compound  case  functional  remark  share of the assigned vibration in the band [%]
bare ruthenium (0001) substrate  band of the wag of CH2 bonded to C and two Ru (mixed with the twist of CH2 bonded to C and two Ru; the higher in wavenumber of 2 such; one mode per cell) at the reacting site after the step Et* → CH2=CH2* + H* (earlier: Et is adsorbed alone), 1.0 nm² per periodic cell  r2SCAN+rVV10  the product may have lower forms  63
Si (001) (2×1 phase, H-capped elsewhere)  band of the rock of SiH3 bonded to Si (2 modes per cell) at the reacting site after the step Si2H6(g) → SiH3* + SiH3* (at the two atoms of one dimer (bare Si and bare C)), 2.4 nm² per periodic cell  r2SCAN+rVV10  the product may have lower forms  73
bare molybdenum (110) substrate  band of the rock of CH3 bonded to N (the highest in wavenumber of 4 such; one mode per cell) at the reacting site before the step NMe2* → MeN=CH2* + H* (earlier: NMe2 is adsorbed alone), 1.1 nm² per periodic cell  r2SCAN+rVV10  -  74
(101) surface of α-cristobalite SiO2 with 4.9 Q³ silanols/nm²  band of the rock of CH2 bonded to C and O (the highest in wavenumber of 3 such; one mode per cell) at the reacting site after the step O-HfCl3* + glycol → O-HfCl2(OCH2CH2OH)* + HCl (earlier: HfCl4 binds at O-H and loses Cl as HCl), 1.6 nm² per periodic cell  r2SCAN+rVV10  the product may have lower forms  77